| Crystal | Symmetry | Functional | Remark | Net magnetic moment [μB/atom] |
|---|---|---|---|---|
| AgNbF6 | P42/mcm | PBEsol | - | 0.0 |
| SnSi2S6 | Fdd2 | r2SCAN+rVV10 | - | 0.0 |
| Ti6ReOs4Bi | P4/mmm | r2SCAN | - | 0.0 |
| Ca9Mg4Sb9 | Pbam | r2SCAN | - | 0.0 |
| HfPbB | P-3m1 | r2SCAN | - | 0.0 |
| RbYGeO4 | Pnma | r2SCAN+rVV10 | - | 0.0 |
| Cs2Sc18S21 | P-62m | r2SCAN+rVV10 | - | 0.0 |
| AgSbTe2 | R3m | r2SCAN+rVV10 | - | 0.0 |
| tetragonal Mo2B | I4/mcm | r2SCAN | - | 0.0 |
| Rh3In2Al | Cmmm | r2SCAN+rVV10 | - | 0.0 |
| NaHf2Al7Si | P4/nmm | r2SCAN | - | 0.0 |
| CuIr2O6 | P321 | r2SCAN | - | 0.3 |
| Cu15O8 | C2/m | r2SCAN+U+rVV10 | the magnetic order is undecided | 0.0 |
| Ag24(AsO4)7(PO4) | P-4 | HSE06 | - | 0.0 |
| CsSrPt4Sn4 | P4/mmm | r2SCAN+rVV10 | - | 0.0 |
| ordered CaTe0.5S0.5 | R-3m | r2SCAN+rVV10 | - | 0.0 |
| AuSnO4 | Cmmm | r2SCAN | - | 0.0 |
| Ba4Pu2HfO10 | P2_1/c | r2SCAN+rVV10 | the magnetic order is undecided | 0.0 |
| Mn2Al | I4/mmm | r2SCAN | - | 0.0 |
| B6O | Cmcm | r2SCAN | - | 0.0 |
| Sc3Ti2Pt3 | P63/mcm | r2SCAN | - | 0.3 |
| AgHf3Ti8S16 | P-3m1 | r2SCAN | the magnetic order is undecided | 0.0 |
| Na2Sr(O2)2 | I-42d | r2SCAN | - | 0.0 |
| ScCo2P2 | P-3m1 | r2SCAN | - | 0.0 |
| Cs4Na3CaSbTe3 | C2/m | r2SCAN+rVV10 | - | 0.0 |
| Ag5Hg2In5(SO4)12 | P2 | HSE06 | - | 0.0 |
| LiNi16IrO18 | P-31m | r2SCAN+U | - | 0.0 |
| Ti2V5W5Cd6 | Pmm2 | r2SCAN | - | 0.0 |
| BaTa4O11 | P6322 | r2SCAN | - | 0.0 |
| Ga2Al2GeSb2Te | P222 | r2SCAN+rVV10 | - | 0.0 |
| LaScSiS | Cmcm | r2SCAN | - | 0.0 |
| PbMgMo3O12 | P21/c | r2SCAN | - | 0.0 |